According to vdW-DF2, HfI4(ads) on clean Ru(0001) (non-dissociative adsorption, θ = 0.99 nm⁻²) (remark: partly dissociated, with a bond stretched by over 18%) has a shortest bond length between an Hf atom of the adsorbate and an Ru atom of the surface of 2.53 Å.